First-principles data

With r²SCAN-D4//ωB97X-D3(BJ), we obtain for the gas-phase ion-pair formation e⁻ + WO2(OtBu)2 → WO2(OtBu)⁻ + OtBu⁺ (rearranged) + e⁻ (remark: not checked against measurements) a thermochemical threshold at 0 K of 8.88 eV.
With CCSD(T)//ωB97X-D3(BJ), we obtain for the gas-phase dissociative ionization e⁻ + SnCl3(SMe) → SnCl3⁺ + SMe + 2 e⁻ (remark: not checked against measurements) a thermochemical threshold at 0 K of 11.46 eV.
Calculations on Cl atom elimination from NbCl$_{5}$(C$_{2}$H$_{4}$) upon gas-phase electron capture to leave the NbCl$_{4}$(C$_{2}$H$_{4}$)⁻ anion with B2GP-PLYP-D3(BJ)//ωB97X-D3(BJ) (remark: not checked against measurements) yield a thermochemical threshold at 0 K of -0.06 eV.
Calculations on the gas-phase EI fragmentation SnF$_{4}$(C$_{2}$H$_{4}$) + e⁻ → [SnF$_{3}$(C$_{2}$H$_{4}$)]⁺ + F + 2e⁻ with CCSD(T)//ωB97X-D3(BJ) (remark: not checked against measurements) yield a thermochemical threshold at 0 K of 12.75 eV.
Calculations on the gas-phase dissociative electron attachment e⁻ + WF5(OH) → WF4(OH)⁻ + F with CCSD(T)//ωB97X-D3(BJ) (remark: not checked against measurements; a large triples correction; a ground state's spin is unsure) yield a thermochemical threshold at 0 K of 2.81 eV.
With r²SCAN-D4//ωB97X-D3(BJ), we obtain for the gas-phase dissociative electron attachment e⁻ + WO2(OtBu)2 → WO2(OtBu)⁻ + OtBu (remark: not checked against measurements) a thermochemical threshold at 0 K of 2.96 eV.
With PBE0-D3(BJ)//ωB97X-D3(BJ), we obtain for the gas-phase ion-pair formation e⁻ + Cr(C2H4)(CO)5 → Cr(C2H4)(CO)4⁻ + CO⁺ + e⁻ (remark: not checked against measurements) a thermochemical threshold at 0 K of 13.81 eV.
With r²SCAN-D4//ωB97X-D3(BJ), we obtain for gas-phase NCO⁺ formation via e⁻ + La(NCO)$_{3}$ → La(NCO)$_{2}$ + NCO⁺ + 2e⁻ (remark: not checked against measurements) a thermochemical threshold at 0 K of 16.79 eV.
With B2GP-PLYP-D3(BJ)//ωB97X-D3(BJ), we obtain for the gas-phase dissociative ionization e⁻ + Co(CO)2(NO)(PMe3) → Co(CO)2(NO)⁺ + PMe3 + 2 e⁻ (remark: not checked against measurements) a thermochemical threshold at 0 K of 9.34 eV.
Calculations on the gas-phase dissociative ionization e⁻ + V(NHMe)4 → V(NHMe)3⁺ + NHMe + 2 e⁻ with ωB97M-V//ωB97X-D3(BJ) (remark: not checked against measurements) yield a thermochemical threshold at 0 K of 9.39 eV.
Calculations on the gas-phase dissociative ionization e⁻ + Mo(NtBu)(OH) → Mo(OH) + NtBu⁺ (rearranged) + 2 e⁻ with CCSD(T)//ωB97X-D3(BJ) (remark: not checked against measurements; some of this molecule's thresholds have a large triples correction) yield a thermochemical threshold at 0 K of 11.34 eV.
Calculations on the gas-phase dissociative ionization e⁻ + SbCl2(NEt2) → SbCl(NEt2)⁺ + Cl + 2 e⁻ with CCSD(T)//ωB97X-D3(BJ) (remark: not checked against measurements) yield a thermochemical threshold at 0 K of 10.06 eV.
With PBE0-D3(BJ)//ωB97X-D3(BJ), we obtain for the gas-phase dissociative ionization e⁻ + Mo(CO)5(thf) → Mo(CO)4(thf) + CO⁺ + 2 e⁻ (thf: tetrahydrofuran) (remark: not checked against measurements) a thermochemical threshold at 0 K of 15.52 eV.
With PBE0-D3(BJ)//ωB97X-D3(BJ), we obtain for the gas-phase dissociative ionization e⁻ + ZrCl3(dmae) → ZrCl3 + dmae⁺ (rearranged) + 2 e⁻ (dmae: 2-dimethylaminoethoxo) (remark: not checked against measurements) a thermochemical threshold at 0 K of 10.22 eV.
Calculations on the gas-phase dissociative ionization e⁻ + Te(NEt2)(OH) → Te(NEt2)⁺ + OH + 2 e⁻ with r²SCAN-D4//ωB97X-D3(BJ) (remark: not checked against measurements; a ground state's spin is unsure) yield a thermochemical threshold at 0 K of 9.81 eV.
Calculations on the gas-phase dissociative ionization e⁻ + MoO2(NH2)(iPr-amd) → MoO2(iPr-amd) + NH2⁺ + 2 e⁻ (iPr-amd: N,N'-diisopropylacetamidinato) with ωB97M-V//ωB97X-D3(BJ) (remark: not checked against measurements) yield a thermochemical threshold at 0 K of 13.78 eV.